Calculated properties

* monoclinic HfO2 (P21/c), In on Hf's site next to N on O's site, charge -1, spin 1/2, on the O site with 3 Hf at a mean 2.08 Å, about C1 symmetry, nucleus: O with 4 Hf at 2.14 to 2.26 Å, 2.99 Å from the atom with the most spin: HSE06 (remark: this charge is never the stable one) isotropic ¹⁷O HFCC -4.82 MHz, axial component of the ¹⁷O hyperfine tensor, (A∥ − A_iso)/2 -2.24 MHz, site spin magnetisation (Voronoi-cell integration) 0.014 electrons, spin-up minus spin-down s occupation in the atom's PAW sphere 0.001 electrons, net p-electron spin within the atom's projector augmented-wave sphere 0.010 electrons
* alpha-aluminum oxide (No. 167), zinc substituting for aluminum neighboring lanthanum substituting for aluminum, charge 0, spin 1/2, about C1 symmetry, nucleus: O with 3 Al at 1.85 to 1.97 Å, with the most spin: HSE06 isotropic ¹⁷O HFCC -64.6 MHz, axial component of the ¹⁷O hyperfine tensor, (A∥ − A_iso)/2 -90.9 MHz, ¹⁷O quadrupole coupling constant -8.46 MHz, ηQ 0.29, site spin magnetisation (Voronoi-cell integration) 0.553 electrons, spin-up minus spin-down s occupation in the atom's PAW sphere 0.012 electrons
* monoclinic ZrO2 (P21/c), Ga on Zr's site next to N on O's site, charge +3, spin 1/2, on the O site with 3 Zr at a mean 2.09 Å, about C1 symmetry, nucleus: O with 1 N at 1.29 Å and 2 Zr at 2.18 to 2.43 Å, 1.29 Å from the atom with the most spin: r2SCAN on HSE06 geometries (remark: in a test radical the isotropic part was over 25% off the all-electron value) isotropic ¹⁷O HFCC -34.2 MHz, axial component of the ¹⁷O hyperfine tensor, (A∥ − A_iso)/2 -42.2 MHz